{"compound": "Co2Al3", "space_group": "R-3m, #166", "method": "GGA-PBEsol", "frequency of the lowest Γ-point optical mode (negative values denote imaginary frequencies) [cm-1]": 80.96}
{"compound": "In5Al2As7", "space_group": "P1", "system": "neutral Al vacancy (site 2 of 2), 28-atom cell, from the pure elements", "method": "MACE-MPA-0 (machine-learned potential)", "formation enthalpy [eV]": 2.49}
{"compound": "Ba2ScBiO6", "space_group": "R-3", "system": "neutral O vacancy, 30-atom cell, from the pure elements", "method": "optPBE-vdW", "remark": "doubtful: it includes the strain energy of another functional's geometry", "formation enthalpy [eV]": 2.39}
{"compound": "germanium dioxide", "system": "(001)-oriented film, thickness: approx. 10 Å", "method": "HISS", "valence band maximum below the vacuum level [eV]": 10.44}
{"compound": "TiSi4C5", "space_group": "Cm, #8", "system": "neutral C vacancy (site 4 of 5), periodic cell with 30 atoms", "method": "r²SCAN", "total magnetic moment per cell [μ_B]": 2.001, "max. atomic spin moment ms [μ_B]": 0.454}
{"compound": "Ti2CuAl3", "space_group": "P63/mmc", "system": "neutral Al vacancy, 36-atom cell, from the pure elements", "method": "MACE-MPA-0 (machine-learned potential)", "formation enthalpy [eV]": 1.92}
{"compound": "BaAgSeF(100) surface", "space_group": "P4/nmm, #129", "system": "film 4.3 angstroms in thickness", "method": "GGA-PBEsol", "valence band maximum below the vacuum level [eV]": 4.17}
{"compound": "TiSnSe4", "space_group": "P2/c", "method": "HSE06+D3", "calculated Eg (direct) [eV]": 0.770}
{"compound": "InAl5N3As3", "space_group": "Cm, #8", "system": "Ge-for-As substitution (site 2 of 3), 1 of 9 replaced", "method": "AM05", "remark": "doubtful: it includes the strain energy of another functional's geometry", "substitution energy [eV]": 1.45}
{"compound": "V4Ru3Co", "space_group": "P4/mmm", "system": "(110) surface, 10.5 Å film", "method": "r²SCAN", "remark": "doubtful", "net magnetic moment μ [μB per atom]": 0.24}
{"compound": "LaYCu2O4", "space_group": "P-3m1, #164", "system": "N-for-O substitution (site 2 of 2), 1 of 16 replaced", "method": "HSE", "calculated widest DOS gap near the Fermi level EF [eV]": 2.670, "calculated highest occupied to lowest unoccupied eigenvalue gap [eV]": 0.801, "total magnetic moment per cell [μ_B]": 1, "max. atomic spin moment ms [μ_B]": 0.402}
{"compound": "Pd2Zn5(100) surface", "space_group": "P4/mbm, #127", "system": "film 8.7 angstroms in thickness", "method": "GGA-PBEsol", "work function φ [eV]": 4.52}